PBE+D3 predicts that a free-standing 2D crystal of SnCuO2 has a work function of 5.06 eV.
TPSS gives InVO4 (space group Cmmm, no. 65) a calculated band gap of 0.73 eV.